DFT (r2SCAN) gives B19 VPt an EFG tensor eigenvalue Vzz for V of 1.71 ×10²¹ V/m², a vanadium electric field gradient (EFG) asymmetry parameter of 0.95, a magnitude of the V quadrupole coupling constant of 2.14 MHz and a maximum vanadium nuclear quadrupole resonance (NQR) frequency of 0.415 MHz.

DFT (r2SCAN) gives monoclinic RbCa(NH2)3 (C2/c, monoclinic) a magnitude of the Ca quadrupole coupling constant of 2.92 MHz and a maximum calcium nuclear quadrupole resonance (NQR) frequency of 0.616 MHz.

r2SCAN+SOC gives rhombohedral Cu2FeZr3S8 (R-3m, rhombohedral) an orbital moment μL of Fe for spins parallel to the c axis of 0.017 Bohr magnetons and an iron orbital moment m_orb for S ∥ a of 0.053 Bohr magnetons.

hybrid DFT (HSE06) predicts that triclinic C7H11Cl3O (P-1, triclinic) has a theoretical direct band gap of 5.02 eV and a theoretical fundamental gap including spin–orbit effects of 4.99 eV.

DFT (r2SCAN) predicts that SrCu6Si4 (P-6m2) has a real part of the dielectric function at 633 nm of -9.8 and a dielectric loss factor ε″ at 633 nm wavelength of 16.

DFT (r2SCAN) predicts that CsCl-type LuHg (Pm-3m, cubic) has an elastic stiffness constant C11 of 109 GPa, an elastic stiffness constant C12 of 67.8 GPa and an elastic stiffness constant C44 of 46.9 GPa.

hybrid DFT (HSE06) gives monoclinic K2NHS2O6 (C2/c, monoclinic) a theoretical direct band gap of 7.26 eV and a theoretical fundamental gap including spin–orbit effects of 7.16 eV.

DFT (r2SCAN) predicts that hexagonal Nb2SiC (P6_3/mmc, hexagonal) has a ΔHf of -0.61 eV/atom.